Simulation summary

PBEsol predicts that TiMoN2 (space group P-6m2) (at 6 GPa) has a density of states within about 0.2 eV of the Fermi level of 0.339 states/eV per atom and a mean Fermi velocity of 2.074 10⁵ m/s.
r²SCAN gives MnCoPd3Ni3 (space group P-4m2) (remark: not the ground state; doubtful) a density of states within about 0.2 eV of the Fermi level of 0.817 states/eV per atom, a spin polarisation near the Fermi level of -31.29 % and a largest spin moment on one atom of 3.710 μB.